DFT results

According to HSE06, C on O's site next to Si on Ga's site in beta-Ga2O3 [C2/m] (charge 0, spin 1/2, on the Ga site with 4 O at a mean 1.84 Å and the O site with 3 Ga at a mean 1.87 Å, about C1 symmetry, nucleus: C with 1 Si at 1.77 Å and 2 Ga at 1.89 to 1.94 Å, part of the defect and with the most spin) has an isotropic ¹³C hyperfine coupling a of 76.3 MHz, an axial ¹³C hyperfine coupling b (A∥ = a + 2b) of 69.5 MHz, a net spin on the atom (in its Voronoi cell) of 0.798 electrons, a net s spin on the atom (in its PAW sphere) of 0.024 electrons and a net p spin on the atom (in its PAW sphere) of 0.391 electrons.

At the HSE06 level, C on Ge's site next to N on Ge's site in diamond-cubic Ge [Fd-3m] (in its lowest form at each charge) shows a lowest principal value of the elastic dipole (positive if it expands the crystal) (charge 0) of -25.2 eV, a middle principal value of the elastic dipole (positive if it expands the crystal) (charge 0) of -25.2 eV and a highest principal value of the elastic dipole (positive if it expands the crystal) (charge 0) of 0.3 eV.

According to r2SCAN, a Zn atom (bonded to 4 O; 2.39 Å from the defect) at interstitial H (charge +1; as a hydroxyl; nearest metals Zn at 2.4 Å, Ga at 2.4 Å, Zn at 2.4 Å, Ga at 2.6 Å and Zn at 3.0 Å) in amorphous Ga-Zn-O with Ga:Zn = 1:1 (remark: not checked against measurements; a learned potential made the glass; without the cell's charged background, about 0.2 eV higher per unit of positive charge; with the core hole its sign may differ) has an initial-state Zn 1s binding-energy shift (relative to its element's mean in the defect-free film) of 0.33 eV and an initial-state Zn 1s binding-energy shift (relative to the same atom without the defect) of 0.44 eV.

At the DD-RSH-CAM level, sodium at the indium position in InAl3P4 [No. 215] (alloy with ordered site occupancies) shows a zero phonon line (electron capture at charge -1) of 1.36 eV, a relaxation energy (electron capture at charge -1) of 0.31 eV, a mean phonon energy (electron capture at charge -1) of 37 meV, a lower bound on the Huang Rhys factor (electron capture at charge -1) of 8.4, a classical barrier to nonradiative capture (electron capture at charge -1) of 0.86 eV and an emission peak if radiative (electron capture at charge -1) of 1.04 eV.

At the RPBE//rev-vdW-DF2 level, the surface reaction H2O(ads) + F(ads) → HF(ads) + OH(ads) on Rh(111) bearing 11.9 preadsorbed F per nm² (slab cell with a surface area of 1.01 nm²) (remark: an adsorbed state may be short-lived; the barrier may be too low, as DFT didn't follow the whole path) shows a reverse activation barrier from the separately adsorbed products of 1.34 eV.

At the RPBE//r2SCAN+rVV10 level, the reaction Al(CH3)2* → AlCH3* + CH3* (decomposition of an adsorbed fragment; the group's CH3 moves to a surface Ga atom that is two bonds from its site, and its Al atom bonds to a surface As atom that is bonded to its site) at a threefold atom at the trench's edge and the dimer atom that it bears (Ga-CH3 and As-Al(CH3)2) on otherwise adsorbate-free β2(2×4) GaAs(001) (in-plane supercell area 2.55 nm²) (remark: not checked against measurements; the surface rearranged as it relaxed) shows a reaction energy of 0.57 eV.

According to LAK on r2SCAN geometries, an H atom (neighbours Ga at 1.66 Å (which has 3 O), Ga at 1.79 Å (3 O); nearest O at 2.52 and 2.67 Å) at an O vacancy holding one H (charge 0; as H on metal; the missing O was bonded to 3 Ga; nearest metals Ga at 1.7 Å, Ga at 2.0 Å, Ga at 2.0 Å, Zn at 3.5 Å and Ga at 3.5 Å) in amorphous Ga-Zn-O with Ga:Zn = 2:1 (remark: not checked against measurements; a learned potential made the glass; this form is never the stable one in HSE06) has an isotropic ¹H hyperfine coupling of 124 MHz, a principal ¹H hyperfine value (smallest in size) of 112 MHz, a principal ¹H hyperfine value (middle in size) of 113 MHz and a principal ¹H hyperfine value (largest in size) of 146 MHz.

At the PBEsol ΔSCF on HSE06 geometries level, an O atom (bonded to 1 Si at 1.58 Å and 1 Hf at 2.07 Å with an angle of 97°; 4.7 Å from the defect's centre; 0.5 Å into the amorphous SiO2 from the interface) at an O vacancy (charge -2; 3.0 Å into the orthorhombic Hf0.5Zr0.5O2 from the interface) in a stack of orthorhombic Hf0.5Zr0.5O2(100)/amorphous SiO2 stack (remark: atoms' shifts narrowly missed their lab check; one small model of the interface; the alloy is an ordered stand-in) shows a core-level O 1s binding-energy shift (relative to the same atom without the defect) of -0.29 eV, an initial-state part of the O 1s shift (relative to the same atom without the defect) of -0.30 eV and a final-state (screening) part of the O 1s shift (relative to the same atom without the defect) of 0.01 eV.

At the r2SCAN level, an O atom (neighbours Zn at 1.90 Å (which has 4 O), Zn at 1.96 Å (4 O), Zn at 2.03 Å (3 O), Zn at 2.20 Å (4 O); 2.67 Å from the defect) at an O vacancy with one H 2.8 Å away (charge -1; as H on metal; the missing O was bonded to 3 Ga; the metals nearest to the vacant site are Ga at 1.5 Å, Ga at 1.6 Å, Ga at 2.5 Å, Zn at 3.3 Å and Zn at 3.7 Å) in amorphous Ga-Zn oxide (Ga:Zn = 1:2) (remark: not checked against measurements; a learned potential made the glass; metals trap two of the electrons, and in HSE06 such forms are almost never as stable as charge +1; without the cell's charged background, about 0.2 eV higher per unit of positive charge; with the core hole its sign may differ) shows an initial-state O 1s binding-energy shift (relative to its element's mean in the defect-free film) of -0.23 eV and an initial-state O 1s binding-energy shift (relative to the same atom without the defect) of -1.05 eV.

According to r2SCAN, chromium at the boron position in zinc-blende BP [No. 216] (defect charge of -1) has a distance from Cr to P (the 4 nearest P) of 2.14 Å and a stretching force constant between Cr and P (the 4 nearest P) of 15.4 eV/Å².

According to HSE06 on r2SCAN geometries, an In atom (bonded to 6 O; 3.47 Å from the defect) at an O vacancy holding one H (charge +1; as H on metal; the missing O was bonded to 4 In; nearest metals In at 2.0 Å, In at 2.1 Å, In at 2.2 Å, In at 2.9 Å and In at 3.5 Å) in amorphous In2O3 (a-In2O3) (remark: such values missed their lab check, which had only other elements; a learned potential made the glass) has a quadrupole coupling C_Q of ¹¹⁵In of 330 MHz.

According to r2SCAN-D4//ωB97X-D3(BJ), the reactant complex of the gas-phase ligand exchange Ni(Me-amd)2 + BH3 → NiH(Me-amd) + BH2N(C(CH3)(NCH3))(CH3) (singlet; Me-amd: N,N'-dimethylacetamidinate) (remark: not checked against measurements; spin-contaminated) has an enthalpy at 298 K relative to the separated reactants of -141.7 kJ/mol.

According to harmonic transition-state theory on RPBE//rev-vdW-DF2, the reaction MoH2Cp2* → MoHCp2* + H* on Mo(321) precovered with 10.8 NH per nm² (slab cell with a surface area of 1.67 nm²) (remark: a pose with a barely broken bond is lower; an adsorbed state may be short-lived; no saddle, as the path falls straight to the products; may be too fast, as any rise to the separated fragments isn't counted; the reactant is unbound in this method, so this means little) has a log10 of the forward rate constant in s⁻¹ (200 °C) of -13.5, a log10 of the forward rate constant in s⁻¹ (300 °C) of -9.2 and a log10 of the forward rate constant in s⁻¹ (400 °C) of -6.2.

According to HSE06+D3(BJ)//r2SCAN+rVV10, a supported In4 cluster on low-cristobalite SiO2(101) covered with OSiMe3 at 2.4 groups/nm² and OH at 2.4 groups/nm² (most stable cluster geometry obtained, surface reaction not included) (remark: the same calculation in r2SCAN+rVV10 missed its lab check; may include a change of the surface itself; an atom lies within the surface) has a binding energy per atom against free atoms (positive if bound) of 1.47 eV and an energy to split into adsorbed clusters of 2 and 2 atoms of 1.37 eV.

According to PBEsol ΔSCF on r2SCAN+rVV10 geometries, a C atom (bonded to 2 H, C and Zn, and to Hf of the surface) of intact adsorbed ZnEt2 on HfO2(001) (monoclinic, clean surface) (adsorbed at a surface density of 0.95 × 10¹⁴ per cm²) (remark: not checked against measurements; the surface is metastable, as it has a lower form) has a core-level C 1s binding-energy shift (relative to C bonded to 2 H, C and Zn in gaseous ZnEt2) of -0.13 eV.

According to RPBE//r2SCAN+rVV10, the reaction N(surface) + 3/2 F2(g) → 3 F(surface) + 1/2 N2(g) on initially bare NbN(100) after substitution of 10.3 N per nm², each by 3 F (0.78 nm² slab cell) (remark: not checked against measurements; a rebuilt layer, which a real surface needn't reach; the slab may be too thin) has a mean reaction energy (from zero up to this coverage) of -9.11 eV.

According to r2SCAN, an O atom (bonded to 2 In and 2 Zn; 3.31 Å from the defect) at an O vacancy with one H 3.6 Å away (charge -1; as H on metal; the missing O was bonded to 1 In, 2 Ga and 1 Zn; the metals nearest to the vacant site are Ga at 1.3 Å, In at 1.7 Å, Zn at 2.7 Å, Ga at 3.1 Å and Zn at 3.3 Å) in amorphous mixed oxide of indium, gallium and zinc in the atomic proportions 2:1:3 (remark: not checked against measurements; a learned potential made the glass; metals trap two of the electrons, and in HSE06 such forms are almost never as stable as charge +1; without the cell's charged background, about 0.2 eV higher per unit of positive charge; with the core hole its sign may differ) has an initial-state O 1s binding-energy shift (relative to its element's mean in the defect-free film) of 0.24 eV and an initial-state O 1s binding-energy shift (relative to the same atom without the defect) of -0.06 eV.

At the ωB97M-V/C-PCM//B3LYP-D4 level, the breaking of the Y-O bond in a cluster model of Y2O3, Y(OH)2(H2O)-OY(OH)2(H2O), on reaction with HF in the aqueous phase (3 extra explicit H2O, [etchant] = 1 M, incoming ligand coordinates to the metal first) (remark: this method missed its lab check; includes the metal's uptake of water; the metal may hold too few waters; forms with a further bridge, which can be much lower, were left out) shows a Gibbs energy of the product complex relative to the separated reactants (25 °C) of -137.9 kJ/mol.

According to r2SCAN-D4//ωB97X-D3(BJ), gaseous MoH2Cl2 (remark: the singlet is spin-contaminated, so the true gap may be twice this) has an energy of the singlet relative to the triplet of 39.8 kJ/mol.

According to r2SCAN, an O atom (bonded to 2 In and 1 Zn; to 3 In and 1 Zn without the defect; 3.19 Å from the defect) at an O vacancy holding one H (charge -1; as H on metal; the missing O was bonded to 4 Zn; nearest metals Zn at 1.6 Å, Zn at 1.6 Å, Zn at 1.8 Å, Zn at 2.1 Å and Zn at 3.3 Å) in amorphous In-Zn oxide (In:Zn = 1:2) (remark: such values missed their lab check; a learned potential made the glass; it may ionize in a larger cell; metals trap two of the electrons, and in HSE06 such forms are almost never as stable as charge +1) has a quadrupole coupling C_Q of ¹⁷O of 2.78 MHz and a field-gradient asymmetry η of 0.78.

According to rev-vdW-DF2, AlHF adsorbate on D0₂₃-type ZrAl3(110), Al termination has a shortest bond from adsorbate Al to surface Zr of 2.79 Å, a shortest bond from adsorbate Al to surface Al of 2.84 Å, a shortest bond from adsorbate F to surface Al of 1.88 Å, a Al-F bond length within the adsorbate of 1.87 Å and a Al-H bond length within the adsorbate of 1.60 Å.

According to r2SCAN+rVV10, the P21/c monoclinic phase of Hf0.25Zr0.75O2 with Ti dopants occupying 3.12% of cation sites (stress-free, Zr24Hf7TiO64 SQS supercell, one configuration) (remark: not checked against measurements) has a mean optical permittivity of 4.88.

According to harmonic transition-state theory on RPBE//rev-vdW-DF2, the dissociation of adsorbed SiHCl3 into adsorbed SiCl3 and adsorbed H on the Si-terminated (111) surface of CoSi2 precovered with 3.4 ethylcyclopentadienyl (EtCp) per nm² (slab cell with a surface area of 1.49 nm²) (remark: the layer has a lower arrangement that the search missed; the barrier may be too high, as the path starts above the reactants' lowest state; the layer rearranges into a higher form than its reference, and a lower one may exist; the barrier may be too low, as DFT didn't follow the whole path; may be too fast, as any rise to the separated fragments isn't counted; the reactant is unbound in this method, so this means little) has a log10 of the forward rate constant in s⁻¹ (200 °C) of -18.7, a log10 of the forward rate constant in s⁻¹ (300 °C) of -13.3 and a log10 of the forward rate constant in s⁻¹ (400 °C) of -9.5.

According to r2SCAN on r2SCAN+rVV10 geometries, a C atom (bonded to 3 H and C; one of 2 alike) of intact adsorbed ZnEt2 on ZrO2(-111) (monoclinic, clean surface) (adsorbed at a surface density of 0.75 × 10¹⁴ per cm²) has a Bader charge of C (ground state) of -0.01 e, a Bader charge of C (with the core hole, counting its charge) of -1.07 e and an adsorbate's gain of Bader electrons with the core hole (which overstates the charge transfer) of 0.14.

According to r2SCAN, a Ga atom (bonded to 5 O; 3.74 Å from the defect) at interstitial H (charge -1; as H on metal; nearest metals Ga at 1.6 Å, Ga at 2.7 Å, Zn at 2.7 Å, Zn at 3.0 Å and Zn at 3.3 Å) in amorphous mixed oxide of indium, gallium and zinc in the atomic proportions 1:2:1 (remark: not checked against measurements; a learned potential made the glass; usually not the lowest form at this charge; without the cell's charged background, about 0.2 eV higher per unit of positive charge; with the core hole its sign may differ) has an initial-state Ga 1s binding-energy shift (relative to its element's mean in the defect-free film) of 0.16 eV and an initial-state Ga 1s binding-energy shift (relative to the same atom without the defect) of -0.11 eV.

According to RPBE, a single niobium adatom at the B-type step edge, with its triangular microfacet, on platinum (111) (remark: the same calculation in r2SCAN+rVV10 missed its lab check on barriers; the adatom is metastable, as it's lower once it enters or rearranges the surface) has a hopping barrier on the upper terrace of 0.189 eV.

At the LAK on r2SCAN geometries level, an In atom (neighbours O at 2.06, 2.07, 2.13, 2.25, 2.28 and 2.31 Å; nearest metal Ga at 3.01 Å; 6.8 Å from the defect) at an O vacancy holding one H (charge 0; as H on metal; the missing O was bonded to 3 In; nearest metals In at 2.2 Å, In at 2.3 Å, In at 2.4 Å, Zn at 3.2 Å and In at 3.7 Å) in a-InGaZnO4 (low density, 4.75 g/cc) (remark: not checked against measurements; a learned potential made the glass; it may ionize in a larger cell; the isotropic part lacks core polarization; this form is never the stable one in HSE06) shows an isotropic ¹¹⁵In hyperfine coupling of 88.0 MHz, a principal ¹¹⁵In hyperfine value (smallest in size) of 86.0 MHz, a principal ¹¹⁵In hyperfine value (middle in size) of 87.0 MHz and a principal ¹¹⁵In hyperfine value (largest in size) of 90.0 MHz.

According to r2SCAN ΔSCF on r2SCAN+rVV10 geometries, an F atom (bonded to Mo, and to 2 La of the surface) of intact adsorbed MoF6 on hydroxylated (0001) surface of hexagonal La2O3 with 10.0 OH groups per nm² (adsorbed at a surface density of 0.83 × 10¹⁴ per cm²) (remark: not checked against measurements; one of several forms of this termination; the surface is metastable, as it has a lower form; a bond of the surface opens; a little less sure, as it converged slowly) has a core-level F 1s binding-energy shift (relative to F bonded to Mo in gaseous MoF6) of -4.95 eV and a final-state (screening) part of the F 1s shift (relative to F bonded to Mo in gaseous MoF6) of -1.18 eV.

At the HSE06 level, an O vacancy with added Cl near the interface of amorphous HfO2 on amorphous SiO2 (2.7 Å into the amorphous HfO2 from interface 1) (remark: one site in one model; includes a wider rearrangement of the stack; a lower structure may be missing; not checked against measurements) shows a binding energy (positive if bound) relative to a free Cl atom (charge +2 before and after) of -0.34 eV, a binding energy (positive if bound) relative to a free Cl atom (Fermi level at the VBM of amorphous HfO2) of 0.70 eV and a binding energy (positive if bound) relative to a free Cl atom (Fermi level at mid-gap of amorphous HfO2) of 1.91 eV.

According to r2SCAN, Mo on Ru's site in Ru [P63/mmc] (96-site supercell) has a Bader charge of Mo of 0.83 e, a shortest Mo-Ru distance of 2.65 Å, a displacement of Mo off the lattice site of 0.00 Å, a coordination number of Mo of 12, a relaxation volume of 2.0 Å³ and a lowest principal value of the elastic dipole tensor of 3.9 eV.

At the HSE06-D3(BJ)//r2SCAN+rVV10 level, the etch step *Ga + *SbH2 + HCl(g) → *Ga-Cl + SbH3(g) (HCl turning SbH2 into SbH3; once the site has reacted with 2 HCl) on clean GaSb(110) surface (A_cell = 1.58 nm²) (remark: not checked against measurements) shows an adsorption energy before reaction (negative if bound) of -0.48 eV, a reaction energy (from the separated reactants to the separated products) of 1.27 eV, a reaction energy (from the separated reactants to the separated products, at the best site found) of 0.16 eV and a reaction energy (from the separated reactants to the adsorbed products, before desorption) of 0.14 eV.

According to PBEsol on r2SCAN+rVV10 geometries, a t-ZrO2 (101) slab in vacuum (P42/nmc, 6 cation layers) (indexed on a 3.6 × 3.6 × 5.2 Å cell, with 2 H2O taken up on each face, doped with 2 La for Zr and 1 O vacancy per 45 Å² cell, dopants in the outermost cation layer) (remark: the same calculation in r2SCAN+rVV10 missed its lab check; includes a lasting rearrangement of the host) has a segregation energy from the film's middle (negative if favorable) of -0.700 eV per La.